Simulation summary

Compound & Case & Theory & Remark & Result \\
\hline
bare, unpassivated (100) TiN & C atom (in C2H5; bonded to 3 H and C; one of 2 alike) of the adsorbed product of the step ZnEt* → Zn* + Et* (earlier: ZnEt2 dissociates at its bond to Et), coverage 0.86 per nm² & RPBE ΔSCF on r²SCAN+rVV10 geometries & not checked against measurements; the product may have lower forms & C 1s core-level shift vs. C bonded to 3 H and C in gaseous DEZ (adsorbate-free surface work function added) -2.71 eV \\
α-cristobalite SiO2(101) with 4.9 single silanols per nm² & C atom (in C6H16NSi; bonded to 2 H, N and C; one of 2 alike) of the adsorbed product of the step O-H* + SiMe3(NEt2) → O-SiMe2(NEt2)* + CH4, coverage 0.61 per nm² & r²SCAN ΔSCF on r²SCAN+rVV10 geometries & not checked against measurements; the product may have lower forms & core-level C 1s binding-energy shift (relative to C bonded to 2 H, N and C in gaseous SiMe3(NEt2)) 0.03 eV \\
clean Cu(111) & C atom (bonded to H, 2 C and Zr; one of 5 alike) of intact adsorbed ZrCp(NMe2)3, coverage 0.67 per nm² & RPBE ΔSCF on r²SCAN+rVV10 geometries & not checked against measurements; a charge-transfer final state, so the main line may lie higher & core-level C 1s binding-energy shift (relative to C bonded to H, 2 C and Zr in gaseous ZrCp(NMe2)3, after adding the adsorbate-free surface's work function) 0.08 eV \\
hydroxylated rutile SnO$_2$(110) slab, 4.7 terminal OH and 4.7 μ-OH per nm² & C atom (in CH4GaO; bonded to 3 H and Ga) of the adsorbed product of the step O-GaMe2* + H2O → O-GaMe(OH)* + CH4 (earlier: GaMe3 binds at O-H and loses Me as CH4), coverage 0.78 per nm² & r²SCAN ΔSCF on r²SCAN+rVV10 geometries & not checked against measurements; the product may have lower forms & C 1s core-level shift relative to C bonded to 3 H and Ga in gas-phase GaMe3 -0.23 eV; initial-state effect on the C 1s BE shift relative to the C atom bonded to 3 H and Ga in GaMe3 vapor 0.71 eV; screening contribution to the C 1s CLS relative to gas-phase trimethylgallium (C bonded to 3 H and Ga) -0.94 eV \\
O-covered Mo(110) (0.50 ML, threefold sites, 2×1) & C atom (in C5HF6O2; bonded to 3 F and C; one of 2 alike) of reacted hexafluoroacetylacetone (enol) (split into C5HF6O2 (on Mo) and H (on O)), coverage 0.89 per nm² & PBEsol ΔSCF on r²SCAN+rVV10 geometries & not checked against measurements; other products may be lower & core-level C 1s binding-energy shift (relative to C bonded to 3 F and C in gaseous Hhfac, a mean over 2 such atoms, after adding the adsorbate-free surface's work function) -2.54 eV \\
bare, unpassivated (110) InP & C atom (in C6H18N3Sn; bonded to 3 H and N; C-N 1.45 Å; one of 4 alike) of reacted Sn(NMe2)4 (split into C6H18N3Sn (on In) and C2H6N (on P)), coverage 0.68 per nm² & HSE06 ΔSCF on r²SCAN+rVV10 geometries & not checked against measurements; other products may be lower & C 1s binding energy shift with respect to C bound to 3 H and one N in gas-phase TDMASn -0.74 eV \\
hydroxylated β-Ga$_2$O$_3$(010) surface with 5.8 terminal and 5.8 bridging OH groups per nm² & C atom (in C4H10GaO3; bonded to 2 H, C and Ga; C-C 1.54 Å, C-Ga 1.97 Å) of the adsorbed product of the step O-GaEt2* + O3 → O-GaEt(CH2CH2-OOOH)* (earlier: GaEt3 binds at O-H and loses Et as C2H6), coverage 0.73 per nm² & HSE06 ΔSCF on r²SCAN+rVV10 geometries & not checked against measurements; the product may have lower forms & C 1s CLS relative to C bonded to 2 H, C and Ga in gas-phase TEGa -0.92 eV \\
SiO$_2$-covered 4H-SiC(1$\bar{1}$00) & C atom (bonded to 3 Si at 1.79 to 1.80 Å; 1.7 Å from the defect's centre; 0.4 Å into the 4H-SiC from the interface) at interstitial H (charge -1; 1.2 Å into the amorphous SiO2 from the interface) in a stack & r²SCAN ΔSCF on HSE06 geometries & atoms' shifts narrowly missed their lab check; one small model of the interface; its carriers may lie in a trap of the stack's own; the H stays a proton, with its electrons on the stack's own atoms & C 1s XPS peak shift toward higher binding energy relative to the mean line inside defect-free 4H-SiC -2.04 eV \\
distorted form of the adsorbate-free c-TaN(100) surface & C atom (bonded to H, C and N, and to Ta of the surface; one of 2 alike) of intact adsorbed pyrrole, coverage 0.65 per nm² & RPBE ΔSCF on r²SCAN+rVV10 geometries & not checked against measurements; the thin slab distorts; the surface is metastable, as it has a lower form; the slab is probably too thin, so it may be 0.4 eV off & core-level C 1s binding-energy shift (relative to C bonded to H, N and C in gaseous pyrrole, after adding the adsorbate-free surface's work function) -2.51 eV \\
Cl:Si$_{0.5}$Ge$_{0.5}$(100)-(2×1) with both atoms of every dimer singly Cl-terminated & C atom (in C2H5Zn; bonded to 2 H, C and Zn) of reacted ZnEt2 (split into C2H5ClZn (with Cl from the slab, on Cl) and C2H5 (on Ge)), coverage 0.82 per nm² & PBEsol ΔSCF on r²SCAN+rVV10 geometries & not checked against measurements; one random arrangement of the alloy; other products may be lower & core-level C 1s binding-energy shift relative to C bonded to 2 H, C and Zn in gaseous ZnEt2 -0.22 eV \\
amorphous Al2O3 with 7.2 OH per nm² & C atom (in C12H33N4Zr; bonded to 3 H and C; C-C 1.52 Å; one of 3 alike) of reacted Zr(NEtMe)4 (turned into C12H33N4Zr (with H from the slab, on O)), coverage 0.45 per nm² & r²SCAN ΔSCF on r²SCAN+rVV10 geometries & not checked against measurements; one small patch, and a learned potential made the glass; the surface is metastable, as it has a lower form; other products may be lower & shift in C 1s core-electron binding energy from that of C bonded to 3 H and C in gas-phase Zr(NEtMe)4 0.17 eV; initial-state part of the C 1s shift (relative to C bonded to 3 H and C in gaseous Zr(NEtMe)4) 0.65 eV; final-state (screening) part of the C 1s shift (relative to C bonded to 3 H and C in gaseous Zr(NEtMe)4) -0.48 eV \\
bare NiSi(010), in the setting Pnma, whose b is the shortest axis & C atom (bonded to 3 H and N; one of 4 alike) of intact adsorbed Hf(NEtMe)4, coverage 0.44 per nm² & RPBE ΔSCF on r²SCAN+rVV10 geometries & not checked against measurements; the thin slab distorts; the surface is metastable, as it has a lower form; a charge-transfer final state, so the main line may lie higher & core-level C 1s binding-energy shift (relative to C bonded to 3 H and N in gaseous Hf(NEtMe)4, a mean over 4 such atoms, after adding the adsorbate-free surface's work function) 0.16 eV \\